First-principles data

C12H34Cl6O14Tb2 (space group P-1, triclinic) was studied in r²SCAN+rVV10, where its mean Bader effective charge QB of Tb equals 2.28 e, its mean Bader effective charge QB of H equals 0.33 e, its mean Bader effective charge QB of C equals 0.48 e, its mean Bader effective charge QB of O equals -1.21 e and its mean Bader effective charge QB of Cl equals -0.74 e.